Relaxed structures from a DFT study of Ca on Ga's site next to Mg on Ga's site in Ga2O3 (C2/m)

They can include metastable forms and reference structures, such as a clean host or a free molecule. Learned potentials proposed many of the starting structures, and made any amorphous part.

A periodic cell (CaGa66MgO102, charge -2), relaxed in HSEsol:
170
Lattice="-3.3306 -4.5281 -11.1936 -1.3762 -12.0749 5.5968 -10.7897 6.0374 -5.5968" pbc="T T T"
Ga -13.416 1.506 -15.137
O -12.943 -4.537 -13.393
O -12.963 -1.507 -13.386
O -12.945 1.512 -13.379
Ga -10.113 -3.036 -12.852
Ga -10.12 -0.016 -12.849
O -9.113 -4.535 -12.575
O -9.139 -1.527 -12.555
Ga -13.307 -6.041 -12.238
Ga -13.307 -3.024 -12.244
Ga -13.321 0.003 -12.228
O -11.427 -6.05 -11.566
O -5.343 -4.522 -11.551
O -11.445 -3.02 -11.568
O -11.447 -0.009 -11.553
O -7.377 -6.029 -10.854
O -13.475 -4.533 -10.855
O -13.481 -1.518 -10.853
O -13.465 -7.551 -10.849
O -7.395 -3.03 -10.826
Ga -11.619 -10.587 -10.181
Ga -11.589 -7.553 -10.154
Ga -11.615 -4.517 -10.18
Ga -5.493 -3.012 -10.16
Ga -11.618 -1.501 -10.168
Ga -11.616 1.515 -10.154
Ga -5.514 -6.035 -10.131
O -9.734 -4.5 -9.901
O -9.689 -7.547 -9.763
O -3.61 -6.038 -9.838
O -9.727 -1.502 -9.844
O -9.733 1.501 -9.822
Ga -8.726 -9.105 -9.574
Ga -8.722 -5.99 -9.578
Ga -8.731 0.002 -9.551
Ga -8.738 -3.012 -9.541
O -12 -9.088 -9.051
O -11.995 -6.016 -9.053
O -11.971 -12.091 -9.011
O -5.843 -7.546 -8.984
O -5.795 -4.506 -9.023
O -11.971 -3.006 -9.022
O -5.842 -1.511 -9.005
O -11.976 0.006 -9.014
O -11.949 3.032 -9
O -8.133 -9.324 -7.908
O -8.114 -5.773 -7.92
O -8.279 -12.139 -7.772
O -8.293 -2.951 -7.79
O -8.275 0.018 -7.789
Ga -11.578 -9.092 -7.28
Ga -11.571 -6.004 -7.277
Ga -11.5 -3.003 -7.258
Ga -11.512 0.011 -7.254
Ga -5.397 -13.583 -7.241
Ga -5.414 -10.571 -7.242
Ga -5.37 -7.56 -7.206
Ga -5.425 -4.515 -7.24
Ga -5.4 -1.505 -7.24
Ga -11.493 3.025 -7.24
O -4.409 -12.078 -6.963
O -10.532 -10.572 -6.979
O -4.383 -9.087 -6.991
O -10.733 -7.551 -7.032
O -4.407 -6.017 -6.982
O -10.536 -4.517 -7.005
O -4.404 -3.008 -6.969
O -10.525 -1.489 -6.971
O -10.52 1.511 -6.959
O -10.505 4.528 -6.956
Ca -8.603 -7.538 -6.711
Ga -8.614 -13.61 -6.609
Ga -8.603 -10.606 -6.628
Ga -8.599 -4.492 -6.625
Ga -2.533 -3.021 -6.618
Ga -8.618 -1.485 -6.628
Ga -8.618 1.513 -6.632
O -6.72 -4.405 -5.971
O -6.725 -1.465 -5.957
O -6.727 1.515 -5.956
O -6.718 -13.606 -5.944
O -6.702 -10.64 -5.936
O -12.845 -9.08 -5.928
O -6.558 -7.631 -5.858
O -12.841 -6.006 -5.923
O -8.784 -2.945 -5.253
O -8.774 -12.129 -5.233
O -8.751 -9.256 -5.179
O -8.807 -5.841 -5.229
O -2.69 -4.522 -5.243
O -2.678 -1.5 -5.233
O -8.778 0.021 -5.247
O -8.774 3.01 -5.243
Ga -6.872 -12.076 -4.557
Ga -12.951 -7.542 -4.561
Ga -6.89 -3.032 -4.558
Ga -6.887 0 -4.574
Ga -6.901 3.015 -4.569
Ga -6.884 -9.043 -4.543
Mg -6.899 -6.029 -4.55
O -4.967 -15.089 -4.234
O -4.964 -12.093 -4.218
O -4.967 -9.081 -4.18
O -11.053 -7.546 -4.24
O -4.945 -6.026 -4.179
O -11.112 -4.506 -4.211
O -4.978 -3.001 -4.221
O -11.081 -1.511 -4.24
O -4.99 0.008 -4.229
O -11.079 1.511 -4.242
Ga -10.082 -9.076 -3.953
Ga -10.077 -6.006 -3.97
Ga -10.088 -3.019 -3.958
Ga -10.104 -0.002 -3.951
Ga -3.974 -13.592 -3.935
Ga -3.988 -10.58 -3.932
Ga -4.02 -7.541 -3.945
Ga -4.01 -4.525 -3.934
Ga -4.001 -1.499 -3.941
Ga -10.095 3.017 -3.95
O -7.19 -10.599 -3.392
O -7.327 -7.626 -3.361
O -7.264 -4.428 -3.362
O -7.227 -1.49 -3.421
O -7.244 1.504 -3.418
O -3.521 -13.586 -2.17
O -3.528 -10.575 -2.166
O -9.674 -9.067 -2.178
O -3.533 -7.552 -2.174
O -9.659 -6.032 -2.189
O -3.52 -4.509 -2.175
O -9.648 -3.013 -2.192
O -3.529 -1.505 -2.185
O -3.549 1.498 -2.177
Ga -6.784 -7.553 -1.662
Ga -6.767 -4.513 -1.656
Ga -6.771 -1.518 -1.665
Ga -6.76 -10.561 -1.639
O -5.793 -6.037 -1.361
O -11.873 -4.525 -1.357
O -5.78 -12.077 -1.343
O -5.783 -9.054 -1.322
O -5.775 -3.006 -1.312
Ga -9.982 -7.546 -1.058
Ga -3.9 -12.076 -1.013
Ga -3.895 -9.05 -1.029
Ga -3.9 -6.033 -1.048
Ga -9.97 -4.524 -1.048
Ga -3.882 -3.013 -1.031
Ga -3.886 -0.007 -1.031
O -8.118 -7.559 -0.359
O -2.032 -6.032 -0.355
O -8.098 -4.524 -0.357
O -2.028 -9.044 -0.35
O -2.016 -3.01 -0.337
O -10.154 -6.051 0.34
O -4.056 -4.526 0.343
O -4.069 -10.549 0.374
O -4.066 -7.537 0.373
Ga -2.187 -7.548 1.034
Ga -2.197 -10.558 1.052
Ga -2.195 -4.527 1.056
O -6.408 -6.07 1.316
O -6.388 -9.058 1.375
Ga -5.394 -10.556 1.663
Ga -5.396 -7.549 1.663
O -2.533 -12.079 2.195
O -2.549 -9.05 2.197
O -2.485 -6.052 2.178
Ga -2.063 -12.071 3.951
